We ran GW (G0W0 from PBEsol) on ordered MgS0.125Se0.875 in P3m1 (-3% biaxial strain parallel to (0001)) and found that its theoretical lowest direct band-gap energy E_dir is 4.014 eV.
We ran DFT-HSE06 on As3B2In2P in Cm and found that its theoretical lowest direct band-gap energy E_dir is 0.448 eV.